We ran PBEsol ΔSCF on HSE06 geometries on a Zr atom (bonded to 6 O at 1.99 to 2.26 Å; 2.1 Å from the defect's centre; 4.1 Å into the orthorhombic Hf0.5Zr0.5O2 from the interface) at an O vacancy (charge 0; 5.9 Å into the orthorhombic Hf0.5Zr0.5O2 from the interface) in a stack of orthorhombic Hf0.5Zr0.5O2(100) on amorphous SiO2 (remark: atoms' shifts narrowly missed their lab check; one small model of the interface; the alloy is an ordered stand-in) and found that its core-level Zr 3d binding-energy shift (relative to the same atom without the defect) is -0.75 eV, its initial-state part of the Zr 3d shift (relative to the same atom without the defect) is -0.25 eV and its final-state (screening) part of the Zr 3d shift (relative to the same atom without the defect) is -0.50 eV.
When a Zr atom (bonded to 6 O at 2.01 to 2.18 Å; 2.7 Å from the defect's centre; 3.0 Å into the amorphous ZrO2 from the interface) at interstitial H (charge +1; 4.1 Å into the amorphous ZrO2 from the interface) in a stack of amorphous ZrO2 on amorphous Al2O3 is calculated with PBEsol ΔSCF on HSE06 geometries (remark: atoms' shifts narrowly missed their lab check; one small model of the interface), the core-level Zr 3d binding-energy shift (relative to the same atom without the defect) is 0.31 eV, the initial-state part of the Zr 3d shift (relative to the same atom without the defect) is 0.30 eV and the final-state (screening) part of the Zr 3d shift (relative to the same atom without the defect) is 0.01 eV.